Computed values

When a surface Ir atom (bonded to 9 Ir, and to C of the adsorbate; 1.0 Å below the adsorbate-free surface's top heavy atom) beside intact adsorbed dicobalt hexacarbonyl tert-butylacetylene on Ir(111), with a quarter layer of O in fcc hollows (2×2) (coverage 0.98 per nm²) is calculated with PBEsol ΔSCF on r2SCAN+rVV10 geometries (remark: its lab check passed, but had no case like this; at best metastable, as a reacted form is lower), the Ir 4f7/2 binding energy (referenced to the Fermi level, calibrated to one measured line) is 60.48 eV and the binding energy offset of the iridium 4f7/2 photoemission peak from the substrate's own peak is -0.32 eV.